| Formula | Symmetry | System | Functional | Remark | Result |
|---|---|---|---|---|---|
| ordered SnS₁.₅Te₀.₅ | - | two-dimensional crystal | r2SCAN+SOC | doubtful | E_vac − E_VBM 5.9 eV |
| YCuSi | Pmmm | neutral B interstitial, 24-atom cell, from the pure elements | LDA | doubtful: it includes the strain energy of another functional's geometry | energy of formation 0.9 eV |
| Hf3ZrO8 | I-42m | Nb substituting for Hf (site 2 of 2), 1 in 12 | DD-RSH-CAM | doubtful: differences from other cells or methods may come from unequal k-meshes, smearings or other settings | largest local magnetic moment (spin contribution) 0.585 μB |
| ordered Hf₀.₅Ti₀.₅Se₁.₅Te₀.₅ | #11 | neutral Cuᵢ, supercell of 24 atoms | HISS | - | mean density of states in a window of roughly ±0.4 eV centred on EF 0.286 states/eV per atom |
| Hf5Zr2N2 | C2/m | - | PET-OMat-S (machine-learned potential) | - | lowest zone-centre optic mode frequency (negative when imaginary) 78.57 1/cm |
| ordered TiPtCuIn₀.₅Al₀.₅ | #115 | neutral Vac_Cu, 32 atoms per supercell, pure elements as reference | r2SCAN+SOC | doubtful: it includes the strain energy of another functional's geometry | energy of formation 0.0 eV |
| Rb3KCu2P2 | Pm | neutral P vacancy (8-fold site), 32-atom cell, from the pure elements | MACE-MPA-0 (machine-learned potential) | - | energy of formation 3.0 eV |
| Cu₂RhSe₄(001) surface | #10 | 17.1 Å thin film | HSE06 | doubtful: it includes the strain energy of another functional's geometry | E_surf 0.4 J/m^2 |
| Co₃PtAl₄ | #123 | Ni_Co (site 3 of 3), 1/12 substitution | r2SCAN | - | lattice constant a 3.976 Å; lattice parameter c 6.130 Å; ⟨d⟩ from the doped site to its 8 NNs 2.468 Å; ΔV_atom/V_atom 0.266 % |
| ordered Mg₀.₂Cd₀.₆Hg₀.₂Se₀.₂Te₀.₈ | #1 | - | PBEsol | - | V/N 33 Å³ per atom |
| Hg₃Zn₄S₇ | #119 | neutral Vac_S (site 3 of 4), 28 atoms per supercell, pure elements as reference | HSE06 | doubtful: it includes the strain energy of another functional's geometry | energy of formation 2.0 eV |
| γ-pentaniobium trisilicide | - | Co_Si, 1/12 substitution | PET-OMat-S (machine-learned potential) | - | substitution energy 1.4 eV |
| Ag₂CuSnSe₄ | #121 | neutral Se_Sn, supercell of 32 atoms | r2SCAN+SOC | - | mean density of states in a window of roughly ±0.4 eV centred on EF 0.498 states/eV per atom |
| Na2NiGaF7 | Imma | Zn substituting for Na (site 1 of 2), 1 in 8 | PBEsol | not the ground state | total magnetization of the cell 7 μB; largest local magnetic moment (spin contribution) 1.554 μB |
| Pt₇Sn₃(100) surface | #12 | 22.8 Å thin film | HSE06 | doubtful: it includes the strain energy of another functional's geometry | E_surf 1.1 J/m^2 |
| YWO₄ | #15 | - | HISS | - | mean density of states in a window of roughly ±0.4 eV centred on EF 0.188 states/eV per atom |
| kesterite-type Cu₂ZnGeTe₄ | - | - | PET-MAD-S 1.6 (machine-learned potential) | - | V/N 27 Å³ per atom |
| RuPtNi₂(110) surface | #123 | 5.6 Å thin film | r2SCAN | - | E_surf 2.6 J/m^2 |
| HfZn8 | I4/mmm | neutral Zn vacancy (next to 2 Hf and 10 Zn), 27-atom cell, Hf-rich | HSE06 | doubtful: it includes the strain energy of another functional's geometry | energy of formation 0.6 eV |
| Nb₄VRu | #123 | Cu_Ru, 1/4 substitution | r2SCAN+SOC | - | mean density of states in a window of roughly ±0.4 eV centred on EF 0.992 states/eV per atom |
| Mg₃CdZn₂S₆ | #160 | O_S (site 5 of 6), 1/18 substitution | HSE06 | - | calculated largest spacing between adjacent energy levels near the Fermi level 3.024 eV; calculated E_gap (HOMO-LUMO) 3.024 eV |
| TiTa2Ge2 | P4/mbm | - | PET-MAD-S 1.6 (machine-learned potential) | - | E_form -0.5 eV per atom |
| SnSi₆C | #156 | - | LAK | doubtful: the k-mesh, or the interpolation on it, may be too coarse | mean density of states in a window of roughly ±0.4 eV centred on EF 0.118 states/eV per atom |
| ordered In₀.₅Ga₀.₅S₀.₃₇₅Se₀.₆₂₅ | #156 | neutral S_Se (site 1 of 5), supercell of 48 atoms | r2SCAN+D3(BJ) | - | mean outward relaxation of the nearest neighbours around the defect -0.039 Å; maximum host-atom displacement 0.042 Å |
| Ba₂Au₃SnSb₄ | #21 | Y_Ba, 1/6 substitution | r2SCAN | - | substitution energy 0.8 eV |
| CaZn₂GaAl(100) surface | #119 | 8.1 Å thin film | PBEsol | doubtful | mean density of states in a window of roughly ±0.2 eV centred on EF 0.419 states/eV per atom |
| Sr₂TiO₃F₂(100) surface | #129 | 5.6 Å thin film | BEEF-vdW | doubtful: it includes the strain energy of another functional's geometry | E_surf 0.7 J/m^2 |
| ordered Mg₁.₅Zn₁.₅La(112̄0) surface | #160 | 10.0 Å thin film | PBEsol | - | calculated bandgap 0.0 eV |
| MgGa5AlN2P5 | P1 | middle pair | r2SCAN | doubtful | E_int of the pair (< 0 for attraction) -0.976 eV |
| Sc₆O₃N₂ | #12 | - | SevenNet-l3i5 (machine-learned potential) | - | Hill-averaged shear modulus GH 79.05 GPa; VRH-averaged elastic modulus E 204.4 GPa; frequency of the highest optical mode at Γ in the computed cell 482.2 1/cm; ΔE_mix vs. C2/m Sc₆N₅ and C2/m Sc₆O₅ -61.66 meV per atom; ν (Hill average) 0.293; aggregate compressional wave velocity VP 8.038 km s⁻¹ |
| SnSe3 | P21/m | (100) surface, 11.1 Å film | HSEsol | - | electron affinity 4.5 eV |
| RhSb | Pnma | (001) surface, 15.8 Å film | HSE06 | - | work function φ 4.7 eV |